baddeleyite-type HfO2, O_{i}-Zr_{Hf} associate, q = +1, S = 1/2, approximately C1 symmetry / HSE06 hybrid DFT (remark: this charge is never the stable one) / combined contribution of all hafnium atoms to the net spin magnetisation -0.01 electrons / combined contribution of all oxygen atoms to the net spin magnetisation 1.03 electrons / combined contribution of all zirconium atoms to the net spin magnetisation -0.01 electrons